Calculated properties

Hf2TiCN2 (P-3m1), substitutional manganese on the titanium site (MnTi), 1 out of 4 / DFT (PBE) (remark: doubtful) / substitutional energy 3.44 eV